Relaxed structures from a DFT study of an adatom of Li on free-standing monolayer 2H-WS2

They can include metastable forms and reference structures, such as a clean host or a free molecule. Learned potentials proposed many of the starting structures, and made any amorphous part.

A slab (LiS72W36, charge -1), relaxed in HSE06:
109
Lattice="18.9535 0 0 -9.4768 16.4142 0 0 0 19" pbc="T T F"
S 3.166 1.827 7.246
S 6.322 1.825 7.25
S 9.477 1.825 7.241
S 12.633 1.825 7.249
S 15.788 1.828 7.245
S 4.742 4.562 7.25
S 7.898 4.56 7.242
S 11.057 4.56 7.242
S 14.213 4.562 7.249
S -3.157 7.297 7.243
S 0.001 7.297 7.244
S 3.159 7.297 7.244
S 6.32 7.295 7.241
S 9.477 7.295 7.242
S 12.635 7.295 7.241
S -4.736 10.031 7.243
S -1.58 10.031 7.242
S 1.581 10.031 7.242
S 4.737 10.031 7.244
S 7.897 10.027 7.249
S 11.058 10.027 7.249
S -3.157 12.766 7.244
S 0.001 12.768 7.242
S 3.159 12.766 7.244
S 9.477 12.759 7.245
S -1.578 15.501 7.244
S 1.579 15.501 7.244
S 0.001 1.828 7.275
S -1.582 4.557 7.254
S 1.583 4.557 7.254
S -6.321 12.766 7.254
S 6.322 12.765 7.254
S -7.893 15.501 7.275
S -4.738 15.506 7.254
S 4.74 15.506 7.254
S 7.895 15.501 7.275
W 0.001 0 8.82
W 3.176 0.025 8.811
W 6.325 -0.002 8.801
W 9.477 0.004 8.797
W 12.629 -0.002 8.801
W 15.78 0.025 8.811
W 1.61 2.737 8.811
W 4.737 2.735 8.805
W 7.907 2.739 8.798
W 11.048 2.739 8.798
W 14.217 2.735 8.805
W 17.345 2.737 8.81
W -3.16 5.479 8.8
W 0.001 5.479 8.804
W 3.161 5.479 8.801
W 6.325 5.478 8.798
W 9.477 5.472 8.797
W 12.63 5.477 8.798
W -1.576 8.209 8.797
W 1.578 8.209 8.797
W 4.743 8.205 8.797
W 7.896 8.199 8.798
W 11.058 8.199 8.798
W 14.212 8.205 8.797
W -6.312 10.938 8.8
W -3.155 10.944 8.797
W 0.001 10.943 8.796
W 3.156 10.944 8.797
W 6.313 10.938 8.801
W 9.477 10.944 8.805
W -4.731 13.675 8.804
W -1.578 13.675 8.797
W 1.58 13.675 8.797
W 4.732 13.675 8.804
W 7.912 13.652 8.811
W 11.043 13.652 8.81
S 3.177 1.834 10.373
S 6.33 1.825 10.352
S 9.478 1.825 10.354
S 12.625 1.825 10.352
S 15.777 1.835 10.373
S 0 1.866 10.359
S -1.586 4.571 10.355
S 1.587 4.571 10.355
S 4.746 4.569 10.352
S 7.9 4.561 10.352
S 11.056 4.561 10.352
S 14.209 4.569 10.352
S -3.158 7.301 10.352
S 0.001 7.303 10.354
S 3.159 7.301 10.352
S 6.319 7.295 10.354
S 9.478 7.294 10.352
S 12.636 7.295 10.354
S -4.733 10.029 10.352
S -1.579 10.031 10.351
S 1.58 10.031 10.351
S 4.734 10.029 10.352
S 7.894 10.021 10.352
S 11.061 10.021 10.352
S 9.478 12.746 10.373
S -6.311 12.755 10.355
S -3.152 12.763 10.354
S 0.001 12.766 10.351
S 3.153 12.763 10.354
S 6.312 12.755 10.355
S -7.86 15.481 10.359
S -4.724 15.503 10.355
S -1.574 15.499 10.352
S 1.576 15.499 10.352
S 4.726 15.503 10.355
S 7.862 15.482 10.359
Li 0.002 0.001 11.759
